Calculated properties

formula & method & remark & migration barrier of the interstitial B (along [001]) [eV] & migration barrier of the interstitial B (along [1-20]) [eV] \\
\hline
intergranular diffusion of B along the Σ5 (210)[001] symmetrical tilt boundary in fcc Rh & RPBE & the same calculation in r2SCAN missed its lab check & 1.32 & 1.83 \\